vdW-DF-cx gives ScHF (#166) a theoretical band gap of 0.00 eV.
DFT-r2SCAN predicts that TmNi₂P₂ (#139) (remark: 4f levels left out) has a theoretical band gap of 0.00 eV.
DFT-PBE predicts that rock-salt scandium monocarbide has a theoretical band gap of 0.00 eV. As measured, it has a band gap of 0 eV (a metal, no gap).
DFT-r2SCAN predicts that tetragonal sodium borohydride (#137) has a theoretical band gap of 6.84 eV.
DD-RSH-CAM with spin-orbit coupling predicts that CdBr (#139) has a theoretical band gap of 2.14 eV.
DFT-HSE06 gives Ba₅Te₂O₁₁ (#71) a theoretical band gap of 3.80 eV.
DFT-r2SCAN predicts that RbGaO2 (I-42d) has a theoretical band gap of 3.81 eV.
DD-RSH-CAM with spin-orbit coupling predicts that demicheleite-(Cl) (bismuth sulfochloride) has a theoretical band gap of 2.09 eV. Experimentally, it has a band gap of 1.89 eV (SbSI type).
DFT-HSE06 predicts that thorium nitride fluoride (#166) has a theoretical band gap of 3.27 eV.
DFT-r2SCAN gives LaNdPt₂InSnGe₂ (#71) (remark: 4f levels left out) a theoretical band gap of 0.00 eV.
DFT-HSE06 gives Ca2O(OH)2 (P-3m1) a theoretical band gap of 5.65 eV.
r2SCAN+rVV10 gives Eu₂PI (#166) a theoretical band gap of 0.00 eV.